BeH$_3$S$_4$Sc (space group P1, triclinic) | r2SCAN+rVV10 | computed band gap: 2.12 eV
B$_2$Hf$_3$Ni$_4$Os$_3$ (space group R3m, rhombohedral) | r2SCAN meta-GGA | formation energy: -0.37 eV/atom
Ge$_2$Ir$_3$La (space group P6/mmm, hexagonal) | r2SCAN meta-GGA | density: 13.41 g/cm³ | energy above competing phases: -1 meV/atom | states at Fermi level: 0.23 per eV per atom
LiMgAlAs2 (space group P-4m2) | r2SCAN meta-GGA | formation energy: -0.66 eV/atom